Simulation summary

Formula  Symmetry  Method  Result
TaCo2Ir  P4/mmm  r²SCAN  local magnetic moment on Ta -0.24 μB; local magnetic moment on Co 1.04 μB; local magnetic moment on Ir 0.10 μB
Cs4US4  I-42m, no. 121  r²SCAN+rVV10  local magnetic moment on U 1.73 μB; local magnetic moment on S -0.03 μB
NaNiP3O9  R3, no. 146  r²SCAN+U  local magnetic moment on Ni 1.74 μB
C13H10CuN2O6  P-1, no. 2  r²SCAN+rVV10  local magnetic moment on Cu 0.66 μB